First-principles data

1. Sr2PtAg (P21/m): r²SCAN imaginary part of the interband dielectric function at 3 eV 8.7, imaginary part of the interband dielectric function at 5 eV 3.1
2. Sr-Y-Fe compound SrY3Fe (No. 221): r²SCAN imaginary part of the interband dielectric function at 3 eV 9.4, imaginary part of the interband dielectric function at 5 eV 3.8
3. SrPt6B4 (strontium platinum boride) (No. 164): r²SCAN imaginary part of the interband dielectric function at 3 eV 8.0, imaginary part of the interband dielectric function at 5 eV 7.7
4. La-Ru-In compound La9Ru4In5 (No. 139): r²SCAN imaginary part of the interband dielectric function at 0.5 eV 40, imaginary part of the interband dielectric function at 0.75 eV 38, imaginary part of the interband dielectric function at 1 eV 29, imaginary part of the interband dielectric function at 1.25 eV 24, imaginary part of the interband dielectric function at 1.5 eV 20, imaginary part of the interband dielectric function at 2 eV 20
5. La-Cu-Al compound La2Cu4Al5 (No. 69): r²SCAN imaginary part of the interband dielectric function at 0.5 eV 48, imaginary part of the interband dielectric function at 0.75 eV 38, imaginary part of the interband dielectric function at 1 eV 35, imaginary part of the interband dielectric function at 1.25 eV 32, imaginary part of the interband dielectric function at 1.5 eV 28, imaginary part of the interband dielectric function at 2 eV 26
6. Nb-Fe-In compound NbFe4In (No. 216): r²SCAN imaginary part of the interband dielectric function at 0.5 eV 88, imaginary part of the interband dielectric function at 0.75 eV 58, imaginary part of the interband dielectric function at 1 eV 40, imaginary part of the interband dielectric function at 1.25 eV 34, imaginary part of the interband dielectric function at 1.5 eV 35, imaginary part of the interband dielectric function at 2 eV 25
7. LiSn2Br6 (lithium tin bromide) (No. 58): r2SCAN+rVV10 imaginary part of the interband dielectric function at 0.5 eV 1.5, imaginary part of the interband dielectric function at 0.75 eV 2.3, imaginary part of the interband dielectric function at 1 eV 1.5, imaginary part of the interband dielectric function at 1.25 eV 0.61, imaginary part of the interband dielectric function at 1.5 eV 0.17, imaginary part of the interband dielectric function at 2 eV 0.55
8. Pd8In2Al (Immm): r²SCAN imaginary part of the interband dielectric function at 0.5 eV 79, imaginary part of the interband dielectric function at 0.75 eV 43, imaginary part of the interband dielectric function at 1 eV 32, imaginary part of the interband dielectric function at 1.25 eV 28, imaginary part of the interband dielectric function at 1.5 eV 25, imaginary part of the interband dielectric function at 2 eV 15
9. BaNiGe (barium nickel germanide) (No. 198): r²SCAN imaginary part of the interband dielectric function at 0.5 eV 25, imaginary part of the interband dielectric function at 0.75 eV 29, imaginary part of the interband dielectric function at 1 eV 29, imaginary part of the interband dielectric function at 1.25 eV 22, imaginary part of the interband dielectric function at 1.5 eV 15, imaginary part of the interband dielectric function at 2 eV 23
10. Pt-Ag compound Pt3Ag2 (No. 166): r²SCAN imaginary part of the interband dielectric function at 0.5 eV 65, imaginary part of the interband dielectric function at 0.75 eV 54, imaginary part of the interband dielectric function at 1 eV 40, imaginary part of the interband dielectric function at 1.25 eV 31, imaginary part of the interband dielectric function at 1.5 eV 24, imaginary part of the interband dielectric function at 2 eV 14
11. W-Ni-Rh compound WNi2Rh3 (No. 65): r²SCAN imaginary part of the interband dielectric function at 3 eV 27, imaginary part of the interband dielectric function at 5 eV 7.4
12. Sc4SnSe3 (scandium tin selenide) (No. 139): r²SCAN imaginary part of the interband dielectric function at 0.5 eV 13, imaginary part of the interband dielectric function at 0.75 eV 6.1, imaginary part of the interband dielectric function at 1 eV 6.6, imaginary part of the interband dielectric function at 1.25 eV 6.6, imaginary part of the interband dielectric function at 1.5 eV 8.0, imaginary part of the interband dielectric function at 2 eV 11
13. La-Rh-Sn compound La2Rh3Sn (No. 166): r²SCAN imaginary part of the interband dielectric function at 3 eV 17, imaginary part of the interband dielectric function at 5 eV 9.1
14. GaY8As3Se4 (No. 166): r²SCAN imaginary part of the interband dielectric function at 0.5 eV 9.8, imaginary part of the interband dielectric function at 0.75 eV 9.8, imaginary part of the interband dielectric function at 1 eV 11, imaginary part of the interband dielectric function at 1.25 eV 9.6, imaginary part of the interband dielectric function at 1.5 eV 7.4, imaginary part of the interband dielectric function at 2 eV 4.6
15. Zr4Ir (I4/m): r²SCAN imaginary part of the interband dielectric function at 0.5 eV 65, imaginary part of the interband dielectric function at 0.75 eV 56, imaginary part of the interband dielectric function at 1 eV 46, imaginary part of the interband dielectric function at 1.25 eV 33, imaginary part of the interband dielectric function at 1.5 eV 29, imaginary part of the interband dielectric function at 2 eV 22
16. Pd3GeSe (Pmc21): r²SCAN imaginary part of the interband dielectric function at 3 eV 11, imaginary part of the interband dielectric function at 5 eV 5.8
17. Ca-Ni-Ga compound Ca3Ni2Ga4 (No. 12): r²SCAN imaginary part of the interband dielectric function at 3 eV 6.7, imaginary part of the interband dielectric function at 5 eV 5.5
18. SrAgPb2Cl8 (strontium silver lead chloride) (No. 10): r2SCAN+rVV10 imaginary part of the interband dielectric function at 0.5 eV 1.7, imaginary part of the interband dielectric function at 0.75 eV 1.1, imaginary part of the interband dielectric function at 1 eV 0.57, imaginary part of the interband dielectric function at 1.25 eV 0.22, imaginary part of the interband dielectric function at 1.5 eV 0.45, imaginary part of the interband dielectric function at 2 eV 0.84
19. Ir-Zr-Al compound Ir2ZrAl (No. 139): r²SCAN imaginary part of the interband dielectric function at 0.5 eV 0.68, imaginary part of the interband dielectric function at 0.75 eV 4.1, imaginary part of the interband dielectric function at 1 eV 6.7, imaginary part of the interband dielectric function at 1.25 eV 8.8, imaginary part of the interband dielectric function at 1.5 eV 10, imaginary part of the interband dielectric function at 2 eV 15
20. Ti-Mn-Co compound TiMnCo (No. 74): r²SCAN imaginary part of the interband dielectric function at 3 eV 17, imaginary part of the interband dielectric function at 5 eV 9.2
21. Sr-Mg-Al compound SrMg5Al2 (No. 71): r²SCAN imaginary part of the interband dielectric function at 0.5 eV 34, imaginary part of the interband dielectric function at 0.75 eV 23, imaginary part of the interband dielectric function at 1 eV 18, imaginary part of the interband dielectric function at 1.25 eV 27, imaginary part of the interband dielectric function at 1.5 eV 45, imaginary part of the interband dielectric function at 2 eV 30
22. Ba-Zn-In compound Ba6ZnIn5 (No. 65): r²SCAN imaginary part of the interband dielectric function at 3 eV 3.6, imaginary part of the interband dielectric function at 5 eV 3.4
23. La2CuAg3Sn4 (P-4m2): r²SCAN imaginary part of the interband dielectric function at 0.5 eV 48, imaginary part of the interband dielectric function at 0.75 eV 27, imaginary part of the interband dielectric function at 1 eV 20, imaginary part of the interband dielectric function at 1.25 eV 19, imaginary part of the interband dielectric function at 1.5 eV 21, imaginary part of the interband dielectric function at 2 eV 19
24. Sc4NiB14 (P4/mnc): r²SCAN imaginary part of the interband dielectric function at 3 eV 10, imaginary part of the interband dielectric function at 5 eV 8.4